Computed values

Within DFT (PBE), RhBaO$_3$ [P6$_3$/mmc, #194] is found to have a largest atomic magnetic moment of 0.09 μB, a saturation magnetisation μ_0M_s of 0.00 T, a magnitude of the spin polarisation P at the Fermi energy of 0.0 % and a min(E$_{non}$-FM) − E$_{FM}$ of -2.9 meV per magnetic atom. RuKF$_6$ [R$\bar{3}$m, #166] was studied in r2SCAN+rVV10, where its largest atomic magnetic moment equals 1.62 μB, its saturation magnetisation μ_0M_s equals 0.00 T and its min(E$_{non}$-FM) − E$_{FM}$ equals -3 meV per magnetic atom. Pb2Fe2O5 [P4mm] was studied in r2SCAN+U, where its largest atomic magnetic moment equals 3.78 μB, its saturation magnetisation μ_0M_s equals 0.00 T and its min(E$_{non}$-FM) − E$_{FM}$ equals -264 meV per magnetic atom. Within r2SCAN meta-GGA, NiKS$_2$ [I$\bar{4}$2d, #122] is found to have a largest atomic magnetic moment of 1.03 μB, a saturation magnetisation μ_0M_s of 0.00 T, a magnitude of the spin polarisation P at the Fermi energy of 0.0 % and a min(E$_{non}$-FM) − E$_{FM}$ of -8.1 meV per magnetic atom. Within DFT (PBE), Bi$_2$EuO$_4$I [P4/mmm, #123] is found to have a largest atomic magnetic moment of 6.03 μB, a saturation magnetisation μ_0M_s of 0.00 T and a min(E$_{non}$-FM) − E$_{FM}$ of -5 meV per magnetic atom. Within r2SCAN+rVV10, U$_2$Sc$_7$S$_{10}$ [Pm, #6] is found to have a largest atomic magnetic moment of 2.28 μB, a saturation magnetisation μ_0M_s of 0.00 T, a magnitude of the spin polarisation P at the Fermi energy of 0.0 % and a min(E$_{non}$-FM) − E$_{FM}$ of -14 meV per magnetic atom. NiFeKP$_2$ [P4/nmm, #129] was studied in r2SCAN meta-GGA, where its largest atomic magnetic moment equals 2.45 μB, its saturation magnetisation μ_0M_s equals 0.00 T, its magnitude of the spin polarisation P at the Fermi energy equals 0.0 % and its min(E$_{non}$-FM) − E$_{FM}$ equals -212 meV per magnetic atom. Cr$_2$CCl$_2$ [R$\bar{3}$m, #166] was studied in r2SCAN+rVV10, where its largest atomic magnetic moment equals 2.37 μB and its saturation magnetisation μ_0M_s equals 0.00 T. Within r2SCAN meta-GGA, Ni$_3$Sb$_4$O$_6$F$_6$ [I$\bar{4}$3m, #217] is found to have a largest atomic magnetic moment of 1.67 μB, a saturation magnetisation μ_0M_s of 0.00 T and a min(E$_{non}$-FM) − E$_{FM}$ of -84 meV per magnetic atom. Ni$_4$FeP [C2/m, #12] was studied in r2SCAN meta-GGA, where its largest atomic magnetic moment equals 3.01 μB, its saturation magnetisation μ_0M_s equals 0.84 T, its magnitude of the spin polarisation P at the Fermi energy equals 34 % and its min(E$_{non}$-FM) − E$_{FM}$ equals 55 meV per magnetic atom. Within r2SCAN meta-GGA, PdSrO$_3$ [Pm$\bar{3}$m, #221] is found to have a largest atomic magnetic moment of 0.20 μB, a saturation magnetisation μ_0M_s of 0.09 T, a magnitude of the spin polarisation P at the Fermi energy of 74 % and a min(E$_{non}$-FM) − E$_{FM}$ of 12 meV per magnetic atom. TiCl$_3$ [Cmmm, #65] was studied in r2SCAN+U+rVV10, where its largest atomic magnetic moment equals 0.83 μB, its saturation magnetisation μ_0M_s equals 0.00 T and its min(E$_{non}$-FM) − E$_{FM}$ equals -24 meV per magnetic atom. Within r2SCAN meta-GGA, Co$_4$Mn$_4$BP$_3$ [Pm, #6] is found to have a largest atomic magnetic moment of 3.29 μB, a saturation magnetisation μ_0M_s of 1.25 T, a magnitude of the spin polarisation P at the Fermi energy of 45 % and a min(E$_{non}$-FM) − E$_{FM}$ of 16 meV per magnetic atom. Cs2CaCoO4 [Pmn21] was studied in r2SCAN+U, where its largest atomic magnetic moment equals 2.98 μB, its saturation magnetisation μ_0M_s equals 0.00 T and its min(E$_{non}$-FM) − E$_{FM}$ equals -3 meV per magnetic atom. CuBa$_2$O$_2$Br$_2$ [P2$_1$/m, #11] was studied in r2SCAN+rVV10, where its largest atomic magnetic moment equals 0.49 μB, its saturation magnetisation μ_0M_s equals 0.00 T and its min(E$_{non}$-FM) − E$_{FM}$ equals -168 meV per magnetic atom. Within r2SCAN+U, Fe$_2$HgO$_4$ [Fd$\bar{3}$m, #227] is found to have a largest atomic magnetic moment of 4.01 μB, a saturation magnetisation μ_0M_s of 0.00 T and a min(E$_{non}$-FM) − E$_{FM}$ of -29 meV per magnetic atom. Within r2SCAN meta-GGA, ZnTi$_2$B$_2$ [Pmmm, #47] is found to have a largest atomic magnetic moment of 0.60 μB, a saturation magnetisation μ_0M_s of 0.00 T, a magnitude of the spin polarisation P at the Fermi energy of 0.0 % and a min(E$_{non}$-FM) − E$_{FM}$ of -3 meV per magnetic atom. Within r2SCAN meta-GGA, NbFeGa [P-62m] (remark: the magnetic order is undecided) is found to have a largest atomic magnetic moment of 2.61 μB, a saturation magnetisation μ_0M_s of 0.17 T, a magnitude of the spin polarisation P at the Fermi energy of 15 % and a min(E$_{non}$-FM) − E$_{FM}$ of -89.9 meV per magnetic atom. Within r2SCAN meta-GGA, VCaO$_3$ [C2/c, #15] is found to have a largest atomic magnetic moment of 0.74 μB, a saturation magnetisation μ_0M_s of 0.00 T and a min(E$_{non}$-FM) − E$_{FM}$ of -8 meV per magnetic atom. CrICl$_2$ [C2/m, #12] was studied in r2SCAN+U+rVV10, where its largest atomic magnetic moment equals 2.83 μB, its saturation magnetisation μ_0M_s equals 0.00 T and its min(E$_{non}$-FM) − E$_{FM}$ equals -1 meV per magnetic atom. Within r2SCAN+U, CoCuF$_6$ [P$\bar{3}$1c, #163] is found to have a largest atomic magnetic moment of 3.07 μB and a saturation magnetisation μ_0M_s of 0.26 T. V2Cl5F [Fdd2] was studied in r2SCAN meta-GGA, where its largest atomic magnetic moment equals 1.54 μB, its saturation magnetisation μ_0M_s equals 0.00 T and its min(E$_{non}$-FM) − E$_{FM}$ equals -4.2 meV per magnetic atom. Within r2SCAN meta-GGA, GaMnCrC [P6$_3$mc, #186] is found to have a largest atomic magnetic moment of 2.75 μB, a saturation magnetisation μ_0M_s of 0.00 T, a magnitude of the spin polarisation P at the Fermi energy of 0.0 % and a min(E$_{non}$-FM) − E$_{FM}$ of -5 meV per magnetic atom. As measured, Co2Fe0.5Mn0.5Si (alloy, Heusler, Fm-3m) has a saturation moment per atom of 1.38 μB (epitaxial film, low temperature, SQUID magnetometry). Within DFT (PBE), Co$_4$FeMnSi$_2$ [P4/mmm, #123] is found to have a largest atomic magnetic moment of 3.04 μB, a saturation magnetisation μ_0M_s of 1.42 T, a magnitude of the spin polarisation P at the Fermi energy of 58 % and a min(E$_{non}$-FM) − E$_{FM}$ of 89 meV per magnetic atom.